Calculated properties

| compound | space group | system | functional | remark | result |
|---|---|---|---|---|---|
| cubic Ni$_{3}$Si | Pm$\bar{3}$m | L1₂ structure, shear on (111) along [11$\bar{2}$], all other stresses relaxed | RPBE | not checked against measurements; in r2SCAN an instability sets in before the peak | engineering shear strain γ at the ideal shear strength 15.9 % |
| 2H-phase WSe$_{2}$ (P63/mmc) with 4.17% Ru-for-W substitution (dopant concentration 6.7×10²⁰ cm⁻³) | - | bulk van der Waals crystal, ordered neutral dopants, lattice fixed at undoped-host r2SCAN+rVV10 values, mm2 (C2v) site, without spin-orbit coupling | HSE06 on r2SCAN+rVV10 geometries | not checked against measurements; another form is close in energy, and other methods may prefer it | energy of the lowest split conduction-band-edge level in the doped crystal relative to the undoped edge -0.252 eV; CB-edge spectral weight in the lowest split level 15 %; energy shift on doping of the second-lowest component of the split conduction band minimum -0.100 eV; unfolded spectral weight of the second-lowest component of the split conduction band minimum 20 %; doping-induced conduction band edge shift ΔE$_{c}$ for the third split level from the bottom -0.005 eV; SW of the third-lowest conduction-band-edge sublevel 36 % |
| Y-doped tetragonal HfO$_{2}$ (P42/nmc, 12.5% cation substitution, 3.12% of O sites vacant for charge compensation) with dopants sequentially filling adjacent cation planes perpendicular to the b axis of the polar phase | - | Hf$_{28}$Y$_{4}$O$_{62}$ supercell, zero stress | r2SCAN meta-GGA | the tetragonal cell is distorted, and is tetragonal only on average | minimum pseudocubic lattice parameter 5.117 Å; intermediate pseudocubic lattice parameter 5.123 Å; longest pseudocubic lattice parameter 5.152 Å |
| amorphous multicomponent oxide with In, Ga and Zn cations in a mole ratio of 3:2:1 | - | In atom (bonded to 6 O and 1 H; to 6 O without the defect; 2.26 Å from the defect) at interstitial H (charge -1; as H on metal; nearest metals Ga at 1.6 Å, In at 2.3 Å, Zn at 2.7 Å, In at 2.8 Å and In at 3.3 Å) | LAK on r2SCAN geometries | such values missed their lab check, which had only other elements; a learned potential made the glass; usually not the lowest form at this charge | ¹¹⁵In quadrupolar coupling constant C_Q -196 MHz |
| amorphous In-Ga-O with In:Ga = 3:1 | - | 13 O atoms (those within 4 Å of the defect) at an O vacancy holding one H (charge +1; as H on metal; the missing O was bonded to 3 In and 1 Ga; nearest metals In at 2.1 Å, In at 2.1 Å, Ga at 2.4 Å, In at 2.6 Å and In at 3.6 Å) | r2SCAN meta-GGA | not checked against measurements; a learned potential made the glass; without the cell's charged background, about 0.2 eV higher per unit of positive charge | average O 1s XPS binding-energy shift (initial-state approximation, referenced to the same atoms without the defect) 0.04 eV |
| bixbyite In$_{2}$O$_{3}$ | Ia$\bar{3}$ | substitutional vanadium on the indium site, charge +1, spin 1/2, on the In site with 6 O at a mean 2.19 Å, about C2 symmetry, nucleus: O with 1 V at 1.92 Å and 3 In at 2.26 to 2.31 Å, 1.92 Å from the atom with the most spin, mean of 2 alike | r2SCAN on HSE06 geometries | - | e²qQ/h for ¹⁷O 2.34 MHz; Voronoi spin population of the atom 0.012 electrons |
| polar o-phase (Pca21) ZrO$_{2}$ (011) film with 12 layers of metal ions and vacuum on both sides | - | polarization along c, 1 F⁻ adsorbed on the positive surface and 1 O replaced by F on the negative surface per 38 Å² cell | r2SCAN on r2SCAN+rVV10 geometries | not checked against measurements; the bare film is only metastable | energy change ΔE on adding charges to the faces of the bare film by uptake of HF and loss of H$_{2}$O (per pair, negative when favoured) -4.744 eV |
| layered hexagonal phase of GaN containing calcium at 16.7% and silicon at 16.7% of the cation sites, constrained to stay flat | - | ε$_{xx}$ = ε$_{yy}$ = +2% referred to the wurtzite phase's (0001) plane, one SQS realization, Ga$_{32}$Ca$_{8}$Si$_{8}$N$_{48}$ | r2SCAN+rVV10 | not checked against measurements | a 3.298 Å; c-axis lattice parameter 4.867 Å |
| polar orthorhombic (Pca21) ZrO2 with C on 1.56% of the anion sites and compensating vacancies on 1.56% of the O sites | - | stress-free, Zr32CO62 cell, uniform polarization reversal with oxygen crossing the cation planes, through Pbcm | DFT-LDA | not checked against measurements | polarisation switching barrier 156.2 meV per formula unit; end-point energy difference of the switching path (final minus initial) at fixed dopant arrangement 0.1 meV per formula unit; ½ΔP on switching, c-axis component 74.2 μC/cm2 |
| GaN | - | oxygen–vacancy complex ($\mathrm{O_{N}}$–$\mathrm{V_{Ga}}$), μ$_{tot}$(q = -1) = 1 μB, μ$_{tot}$(q = -2) = 0 μB | HISS | - | configuration-coordinate difference ΔQ between the q = -1 and q = -2 equilibrium geometries 1.74 amu^½ Å; maximum atomic displacement between charge states -1 and -2 0.11 Å |
| clean (2 × 1) Si(001) surface | - | band of the Si-Si stretch of SiH bonded to two Cl and Si (mixed with the symmetric Si-Cl stretch of Cl bonded to Si; motion of the slab's own bonds; one mode per cell) at the reacting site after the step SiH2Cl2(g) → SiHCl2* + H* (at the two atoms of one dimer (bare Si and bare Si)), supercell cross-section 2.4 nm² | DFT (PBEsol) | not checked against measurements; the product may have lower forms | IR intensity per cell from the dynamic dipole normal to the surface 5.1 km/mol |
| substitutional W on the Ni site at the NiAl(110)/Ru(0001) coincidence interface | - | one solute per 0.93 nm² of interface, lattice-matched at 8:15 surface cells with a 30° twist, mismatch strain of -0.2% and -2.2% taken up by Ru | DFT (PBEsol) | the same calculation in r2SCAN missed its lab check; an idealized interface, with no sites tried inside the Ru; the conductor would break within itself first | ΔW$_{sep}$ per solute atom (Rice-Wang), solute on the NiAl fracture surface, negative for embrittlement 0.89 eV |
| the reaction Ta(cyclo[CCHCHCHCH])(Cp)* → Ta(Cp)* + cyclo[CCHCHCHCH]* on N-terminated ε-TaN(10-11) | - | - | harmonic transition-state theory on rev-vdW-DF2 | this method missed its lab check on barriers; an adsorbate's ring lies on the surface, and has nearly left its metal; a much lower path may exist | log10 of the forward rate constant in s⁻¹ at 200 °C -4.4; log10 of the forward rate constant in s⁻¹ at 300 °C -1.2; log10 of the forward rate constant in s⁻¹ at 400 °C 1.1 |
| F⁻ attack on the germanium model cluster GeH$_{2}$(GeH$_{3}$)-GeH$_{3}$ with Ge–Ge bond rupture in aqueous solution | - | direct reaction in 1 M etchant without forming an adduct, 2 extra explicit solvent waters | r2SCAN-D4/SMD//B3LYP-D4 | this method missed its lab check; no saddle was found, so a constrained structure stands in for it | Gibbs free energy of TS2 (Ge–O bond formation) relative to the separated reactants at 25 °C 130.5 kJ/mol |
| amorphous Ga-Zn-O with Ga:Zn = 1:2 | - | O atom (of a hydroxyl; neighbours Zn at 1.99 Å (which has 4 O), Zn at 2.01 Å (4 O), Zn at 2.03 Å (5 O); H at 0.985 Å; 0.99 Å from the defect) at interstitial H (charge +1; as a hydroxyl; nearest metals Zn at 2.4 Å, Zn at 2.4 Å, Zn at 2.4 Å, Ga at 2.6 Å and Zn at 2.8 Å), 1 eV line broadening, absolute energy scale set by the measured peak of ZnO | LAK with a full core hole on r2SCAN geometries | not checked against measurements; a learned potential made the glass; includes a lasting rearrangement of the glass | oxygen K-shell absorption cross-section σ at the spectrum's only peak 1.18 Mb |
| acid dissociation [Au(NO$_{3}$)(H$_{2}$O)] ⇌ [Au(NO$_{3}$)(OH)]⁻ + H⁺ in water | - | ligand, in any protonation state: nitrate | ωB97M-V/SMD//B3LYP-D4 with no outer waters and a literature proton hydration energy | this method missed its lab check; the method's mean absolute error on like measurements is 4.1 log units | acid dissociation constant (pKa) at 25 °C 3.1; ΔG° of reaction at 25 °C 17.8 kJ/mol |
| O_i near the a-HfO$_{2}$/1L-MoS$_{2}$ interface | - | 0.2 Å into the monolayer MoS2 from interface 2, bonded to 1 Hf + 1 S at charge 0, bonded to 1 H + 2 Hf at charge -2 | HISS | one site in one model; shallow levels aren't counted; the defect moves or rebonds away from this site; its depth differs with its charge | q$_{stable}$ at E$_{F}$ = E$_{V}$(monolayer MoS$_{2}$) 0.00 e; most stable charge state for E$_{F}$ at the CBM of single-layer MoS$_{2}$ -2 e |
| single layer of Ga$_{2}$Te$_{3}$ adopting an α-In$_{2}$Se$_{3}$-type lattice | - | in a form that is polar, but stacked as AbBaC, on its own relaxed lattice | DFT-LDA | not checked against measurements; rough, as the gap is nearly or fully closed; the gap closes away from the polar form, so it's sensitive to the k-mesh; the polar form is unstable | energy relative to the polar form 20.05 meV per 5-atom cell |
| β-phase PbF$_{2}$(111) | - | reaction PbCl* + F* + HCl(g) → PbCl2* + HF(g) at a top Pb atom (originally bonded to 7 F), 1.35 nm^2 surface supercell | RPBE//r2SCAN+rVV10 | not checked against measurements; may include a rearrangement of the surface | energy of reaction for ligand uptake -0.26 eV |
| NiSi2 | Fm-3m | Ge on Si's site near Si on Ni's site | DFT (PBEsol) | not checked against measurements; the real crystal may never be dilute in its defects | formation energy relative to the Ge_Ni substitution -0.60 eV |
| MgO | - | boron–sodium complex ($\mathrm{B_{Mg}}$–$\mathrm{Na_{Mg}}$), charge +1, spin 1/2, about C1 symmetry, nucleus: Na with 6 O at 2.20 to 2.28 Å, part of the defect, 2.27 Å from the atom with the most spin | PBEsol on HSE06 geometries | the isotropic part lacks core polarization | isotropic hyperfine constant A$_{iso}$ of ²³Na -2.64 MHz; ²³Na dipolar hyperfine coupling T (A∥ = a$_{iso}$ + 2T) 1.47 MHz |
| reaction Ti(N(CH3)2)4* + H* → Ti(N(CH3)2)3* + HN(CH3)2* on Si/Ti-terminated C54-TiSi2(131) (axes a < b < c) | - | - | harmonic transition-state theory on RPBE//rev-vdW-DF2 | only an estimate, as no saddle converged | log10 of the forward rate coefficient in s⁻¹ per surface site at 200 °C, for unit coverages of the reactants 10.7; log10 of the forward rate coefficient in s⁻¹ per surface site at 300 °C, for unit coverages of the reactants 11.4; log10 of the forward rate coefficient in s⁻¹ per surface site at 400 °C, for unit coverages of the reactants 12.0; log₁₀(k_−1/s⁻¹), reverse step, per site with θ = 1 for each reacting adsorbate, T = 300 °C -11.1 |
| zinc-blende ZnS(110) with one H$_{2}$S per top-layer Zn, one third dissociated to SH + H | - | Br atom (bonded to Zn of the surface; accepting 2 H bonds from S) of reacted HBr (split into Br (on Zn) and H (on S)), surface coverage 0.82 nm⁻² | HSE06 ΔSCF on r2SCAN+rVV10 geometries | its lab check passed, but had no case like this; the surface is metastable, as it has a lower form; other products may be lower | E$_{B}$(Br 3d5/2) (adsorbate-free surface E$_{vac}$ = 0, calibrated to one experimental line) 73.24 eV |
| H$_{2}$O$_{2}$/HF(aq) oxidation of GeH$_{3}$-H (Ge-H bond) | - | concerted oxidation pathway, 3 extra explicit waters, 1 mol L⁻¹ pre-associated etchant | LC-ωPBE-D3(BJ)/SMD//B3LYP-D4 | this method missed its lab check | ΔG(separated reactants → reactant complex) at 25 °C 21.3 kJ/mol; Gibbs free energy of the transition state (Ge–O and H–O formation, Ge–H and O–O cleavage) relative to the separated reactants at 25 °C 173.7 kJ/mol; Gibbs energy ΔG of the post-reactive complex relative to the reactants at infinite separation (25 °C) -348.1 kJ/mol |